First-principles data

- CaCoPdGe2 [I-4m2], neutral Ge-on-Pd antisite, 25-atom cell: r²SCAN density of states within about 0.4 eV of the Fermi energy 0.488 states/eV per atom, spin polarization near the Fermi level -13.07 %, M_tot per cell 6.081 μB, maximum site-projected spin moment 1.312 μB
- Zn₆Cd₅MgS₉Se₃ [Cm], short dopant–dopant distance: HSE06 calculated maximum gap around the Fermi energy 1.635 eV, calculated ε(lowest unoccupied) − ε(highest occupied) 1.635 eV, pair binding energy (negative = bound) 0.022 eV
- CaPt5Sb [P-1], Sn substituting for Sb, 1 in 6: HSE06 substitutional energy 0.00 eV
- RhCoMg₂Si [Pmc2₁]: r²SCAN cell volume per atom 15.0 Å^3/atom
- Au₃Pd₂La₂ [C2/m], (001) facet, slab thickness = 6.7 Å: r²SCAN E_vac − E_F 4.65 eV
- Ti₂Sr₂AsSbOF₂ [I4mm], (100) facet, slab thickness = 4.0 Å: PBEsol VBM depth below vacuum 3.30 eV
- Sr₂SeI₂ [C2/m]: PET-OMAD-S+D3(BJ) (machine-learned potential) cell volume per atom 35.2 Å^3/atom
- Cu₅Ag [P4/mmm]: PBEsol density of states within about 0.4 eV of the Fermi energy 0.306 states/eV per atom, Hill shear modulus 46.55 GPa, Young's modulus (Voigt–Reuss–Hill average) 127.0 GPa, single-crystal elastic constant C11 220.3 GPa, single-crystal elastic constant C12 101.1 GPa, single-crystal elastic constant C13 147.3 GPa
- HgZnLi₂Fr₂Se₄ [C222]: PBEsol mean separation ⟨d⟩ between zinc and its 4 closest neighbors 2.491 angstrom
- RhF₃ [Fd3̄m], neutral V_F defect, 32 atoms/cell: r²SCAN avg. 1NN radial relaxation around the defect (+ outward, − inward) -0.040 angstrom, largest atomic shift in the host crystal 0.062 angstrom
- Al₂Pd [Fm3̄m], Ru_Al defect, 1 out of 32: r²SCAN lattice parameter a 5.898 angstrom, doped-site bond distance d_avg, averaged over the 4 nearest neighbours 2.615 angstrom, volumetric strain based on volume per atom -0.181 %
- ZnNaCsS₂ [C2/c], (100) facet, slab thickness = 10.0 Å: SCAN VBM depth below vacuum 4.81 eV
- Nb₆Mg₃O₁₁ [P3̄m1], Ti_Nb defect, 1 out of 12: r²SCAN substitutional energy -0.66 eV
- VLaO₃ [Pnma], (100) facet, slab thickness = 11.0 Å: HSE06 (remark: not the ground state; doubtful) CBM depth below vacuum 2.20 eV
- ScY₃La₃Se₈ [R3̄m], neutral Sc_Se defect (5-fold site), 30 atoms/cell: r²SCAN density of states within about 0.4 eV of the Fermi energy 0.543 states/eV per atom
- BiSc₂S [R3̄m], (112̄0) facet, slab thickness = 7.6 Å: HLE17 E_vac − E_F 4.43 eV